transition-state theory on rev-vdW-DF2//r2SCAN+rVV10 (no better than guessing on published processes) run on Si0.5Ge0.5(100)-(2×1), with one H on each dimer atom versus amorphous HfO2 with 6.7 OH per nm², initial uptake of tetrakis(dimethylamido)hafnium with no inhibitor, p_precursor = 10 Pa (remark: this method missed its lab check on sticking probabilities; first steps on ideal surfaces, not a film's selectivity; one patch of a glass that a learned potential made; this approach missed its lab check on selectivity; uptake on H-terminated SiGe may be too low) finished: log10 of the uptake rate on H-terminated SiGe over that on HfO2 (150 °C) = -3.0, log10 of the uptake rate on H-terminated SiGe over that on HfO2 (250 °C) = -3.7, log10 of the uptake rate on H-terminated SiGe over that on HfO2 (350 °C) = -3.9